DFT results

Na₂ZnSnO₄ (C2/m); SevenNet-0 (machine-learned potential); GH: 50.13 GPa; isotropic Young's modulus in the Voigt–Reuss–Hill (VRH) scheme: 129.4 GPa; Poisson's ratio (Voigt–Reuss–Hill average): 0.290; longitudinal sound velocity vl (polycrystalline): 5.761 km/s; shear sound speed (polycrystalline): 3.131 km/s; elastic Debye temperature θD: 455.1 K